Simulation summary

When YPtAuAg [I-4m2] (-0.5% [001] uniaxial strain) is calculated with PET-OMat-S (machine-learned potential), the volume is 19.1 Å³/atom.

We ran HSE12 on LiAgZnIn [F-43m] (remark: without LO-TO splitting) and found that its highest zone-center phonon is 309 cm-1.

We ran HSE06 hybrid DFT on Cu2CoGeSe4 [I-42m] and found that its largest spin moment on one atom is 2.508 μB.

We ran DFT (PBEsol) on YNi2Zn4 [I4/mmm] and found that its resistivity at 300 K is 15.3 μΩ cm.

We ran r2SCAN meta-GGA on Sc2Zr3N4 [P-3m1] and found that its volume is 13.1 Å³/atom.

When MgSc2SnN4 [I-42m] is calculated with r2SCAN meta-GGA, the formation energy is -1.15 eV/atom.

We ran r2SCAN meta-GGA on ZnCdP4 [Pc] and found that its volume is 21.4 Å³/atom.

When NbMoSeTe3 [P3m1] (ε_biax = +3% in the (0001) plane) is calculated with r2SCAN+rVV10, the lattice constant a is 3.669 Å, the lattice constant c is 13.64 Å, the density is 6.794 g/cm³, the mean distance to the nearest neighbour is 2.721 Å, the shortest distance from Nb to its first shell of neighbours is 2.628 Å and the longest distance from Nb to its first shell of neighbours is 2.830 Å.